wurtzite GaN, Fe-for-Ga substitution next to Be in an interstitial position, charge +1, spin 2, about Cs symmetry, nucleus: Ga with 4 N at 1.94 to 1.95 Å, 2.9 Å from the atom with the most spin
functional: HSE06 hybrid DFT
remark: the isotropic part lacks core polarization
principal value of A(⁶⁹Ga) closest to zero: 5.89 MHz
⁶⁹Ga principal hyperfine coupling constant (second largest in magnitude): 7.13 MHz
⁶⁹Ga principal hyperfine coupling constant (largest in magnitude): 9.07 MHz

ZB GaAs, C-for-As substitution next to a vacancy on the As sublattice, charge +1, spin 1/2, about Cs symmetry, nucleus: Ga with 1 C at 1.98 Å and 2 As at 2.46 Å, 4.74 Å from the atom with the most spin
functional: HSE06 hybrid DFT
remark: this charge is never the stable one; the isotropic part lacks core polarization
principal value of A(⁶⁹Ga) closest to zero: 23.0 MHz
⁶⁹Ga principal hyperfine coupling constant (second largest in magnitude): 23.2 MHz
⁶⁹Ga principal hyperfine coupling constant (largest in magnitude): 33.5 MHz

beta-Ga2O3 [#12], Cl-for-O substitution next to a Li-for-Ga substitution, charge +1, spin 1, on the Ga site with 4 O at a mean 1.84 Å and the O site with 3 Ga at a mean 1.91 Å, about Cs symmetry, nucleus: Ga with 4 O at 1.82 to 1.89 Å, 1.89 Å from the atom with the most spin, mean of 2 alike
functional: HSE06 hybrid DFT
remark: the isotropic part lacks core polarization
principal value of A(⁶⁹Ga) closest to zero: -35.1 MHz
⁶⁹Ga principal hyperfine coupling constant (second largest in magnitude): -36.7 MHz
⁶⁹Ga principal hyperfine coupling constant (largest in magnitude): -37.3 MHz

zinc-blende GaP [#216], P-on-Ga antisite, charge +1, spin 1/2, about C3v symmetry, nucleus: Ga with 4 P at 2.36 Å, 5.87 Å from the atom with the most spin, mean of 3 alike
functional: HSE06 hybrid DFT
remark: the isotropic part lacks core polarization
principal value of A(⁶⁹Ga) closest to zero: 35.7 MHz
⁶⁹Ga principal hyperfine coupling constant (second largest in magnitude): 36.0 MHz
⁶⁹Ga principal hyperfine coupling constant (largest in magnitude): 41.9 MHz